Calculated properties

r2SCAN run on Ta (tantalum metal) (#136), vacancy-trapped carbon, lowest in energy of the symmetry-distinct Ta sites (remark: not checked against measurements; includes the vacancy's move to another kind of site) finished: log10 of the vacancy-to-host-atom ratio at which half of the carbon is trapped at 100 °C = -4.9, log10 of the vacancy-to-host-atom ratio at which half of the carbon is trapped at 400 °C = -2.9, log10 of the vacancy-to-host-atom ratio at which half of the carbon is trapped at 800 °C = -1.9
HSE06 band edges on the r²SCAN+rVV10 line-up run on a shorted capacitor of polar (Pca21) Hf0.5Zr0.5O2 (001) between RuAl(110) electrodes, 8 cation planes thick, ordered alloy, CsCl-type RuAl strained to fit the film, abrupt single-domain model, polarization counted from cubic fluorite, with 1 O removed for each outermost cation at its top interface, polarized away from the top interface (remark: this method missed its lab check) finished: φBn at the interface where P points from the electrode into the film = 1.92 eV, conduction-band offset from the electrode Fermi level (P toward the interface) = 2.19 eV, depth of the valence-band maximum below the electrode Fermi level (P away from the interface) = 3.87 eV, hole Schottky barrier height with polarization pointing toward the interface = 3.60 eV
rev-vdW-DF2 run on hydroxylated α-cristobalite SiO2(101) (single silanols, 4.9 OH/nm²), band of the O-H stretch of hydrogen-bonded OH bonded to Si (the 4th highest in wavenumber of 4 such; one mode per cell) at the reacting site before the step Si-O-H* + HfCl4 → Si-O-HfCl3* + HCl (earlier: SiCl4 binds at O-H and loses Cl as HCl, then H2O replaces the grafted group's Cl with OH, releasing HCl (three times)), 1.6 nm² surface cell (remark: not checked against measurements) finished: integrated IR absorption intensity per cell, polarised along the surface normal = 7.3 km/mol
HSE06 run on ordered Hf0.5Zr0.5O2 (#7), carbon–magnesium complex (C_O–Mg_Hf), ordered alloy, lowest-energy configuration for each charge state (remark: the supercell may bias an open shell's anisotropy; not checked against measurements) finished: Fermi level above EV at which the stable charge state changes between +2 and -1, for a hydrostatic volume change of -1.5% = 3.672 eV, Fermi level above EV at which the stable charge state changes between +2 and -1, for a hydrostatic volume change of +1.5% = 3.655 eV, (+2/-1) charge transition level above the VBM at -2% biaxial strain in the (001) plane = 3.609 eV, thermodynamic transition level ε(+2/-1) relative to the valence band maximum, uniaxial stress along [100] giving -1% strain = 3.630 eV, thermodynamic transition level ε(+2/-1) relative to the valence band maximum, uniaxial stress along [100] giving +1% strain = 3.691 eV
r2SCAN run on amorphous InGaZnO_x (In/Ga/Zn molar ratio 5/1/3), In atom (bonded to 5 O; 2.83 Å from the defect) at interstitial H (charge +1; as a hydroxyl; nearest metals In at 2.6 Å, In at 2.6 Å, In at 2.7 Å, In at 2.7 Å and In at 2.8 Å) (remark: such values missed their lab check, which had only other elements; a learned potential made the glass; the sign means little, as η is near 1) finished: QCC C_Q for In-115 = -214 MHz, asymmetry ηQ of the quadrupole coupling tensor = 0.92
r2SCAN run on amorphous In-Ga-Zn oxide (In:Ga:Zn = 3:1:1), O atom (bonded to 3 In and 1 Ga; 2.94 Å from the defect) at interstitial H (charge -1; as H on metal; nearest metals Zn at 1.6 Å, In at 1.9 Å, In at 3.0 Å, In at 3.4 Å and In at 3.5 Å) (remark: such values missed their lab check; a learned potential made the glass; usually not the lowest form at this charge) finished: ¹⁷O quadrupolar coupling constant C_Q = -1.56 MHz, asymmetry ηQ of the quadrupole coupling tensor = 0.85
a mean-field microkinetic model on optB88-vdW//rev-vdW-DF2 (worse than guessing on published processes) run on [Cu(iPr-amd)]2/Al(CH3)3 thermal ALD of Cu on Cu(111), doses: 10 Pa for 2 s then 100 Pa for 10 s, with 5 s purges, iPr-amd: N,N'-diisopropylacetamidinate (remark: this model missed its lab check; the precursor already loosens a ligand as it lands; the model has no sink for the precursor's carbon, so any that stays limits growth; unlimited, CVD-like growth from an endless supply of gas) finished: net Cu deposition per ALD cycle at 100 °C = 11 atoms/nm², net Cu deposition per ALD cycle at 200 °C = 440 atoms/nm²
r²SCAN+rVV10 run on Si(100)-(2×1), with one H on each dimer atom, band of the antisymmetric C-H stretch of CH3 bonded to C (2 modes per cell) at the reacting site after the step Si-H* + Ru(EtCp)(dmpd) → Si-Ru(EtCp)* + Hdmpd (dmpd = 2,4-dimethylpentadienyl), 1.2 nm² cell (remark: not checked against measurements; the product may have lower forms) finished: integrated IR absorption intensity per cell, polarised along the surface normal = 5.1 km/mol
HSE06 run on tetragonal (P42/nmc) HfO2 with Y on 6.25% of the cation sites and P on 6.25% of the cation sites, stress-free, one quasi-random Hf28Y2P2O64 cell (remark: not checked against measurements; the tetragonal cell is distorted, and is tetragonal only on average) finished: calculated Eg (counting any defect levels) = 6.2 eV
PBEsol + non-self-consistent spin-orbit coupling on rescaled r²SCAN geometries run on Pd2Al3 (#164), freestanding 0.63 nm thick membrane with (11-20) surface orientation, made, 3-monolayer film, J ∥ [0001], 300 K (remark: not checked against measurements) finished: ballistic conductance per width G/W at -0.2 eV relative to the Fermi level = 5.98 G₀/nm, ballistic conductance per width G/W at -0.1 eV relative to the Fermi level = 6.27 G₀/nm, ballistic conductance per width G/W at +0.1 eV relative to the Fermi level = 5.40 G₀/nm, ballistic conductance per width G/W at +0.2 eV relative to the Fermi level = 4.77 G₀/nm
ωB97M-V/SMD//B3LYP-D4 run on the first transition state in the aqueous oxidation of the Ge-Ge bond of Ge(OH)F2-GeH3 (a cluster model of germanium) by H2O2, 3 further explicit waters, etchant at 1 mol/L, multistep oxidation; at this point: Ge-O forms, Ge-Ge breaks and 2 H transfers finished: WBI of the Ge–Ge bond to the leaving group = 0.41, IAO charge on the central Ge atom = 1.09 e, IAO atomic charge on the departing Ge atom = 0.63 e
HSE06 run on silicon vacancy near the interface of SiO2 with the two polar faces of 4H-SiC in model 3, interface 1: SiO2 on the (0001) Si-polar face of 4H-SiC, site 3.2 Å into the 4H-SiC, 4 C neighbours (remark: one site in one model; this method missed its lab check) finished: E_opt(-2 → -3) above EV of 4H-SiC = 3.16 eV, ionic relaxation energy in charge state -3 after a vertical transition from charge state -2 = 0.36 eV, E_opt(-3 → -2) above EV of 4H-SiC = 2.44 eV, ionic relaxation energy in charge state -2 after a vertical transition from charge state -3 = 0.35 eV, mass-weighted displacement ΔQ between charge states -2 and -3 = 0.8 amu^½ Å